Computed values

r2SCAN+rVV10 gives a bilayer of MoSiGeN4 (N-Si-N-Mo-N-Ge-N from the bottom) in AbBcBbA AbBcBbA stacking (registry given bottom first, anions in caps) (remark: not checked against measurements) an energy relative to AbBcBbA BcCaCcB stacking of 69.47 meV per unit cell, an interlayer spacing between the facing atomic planes of 3.466 Å and an electrostatic potential step (vacuum above minus below) of -1045.1 mV.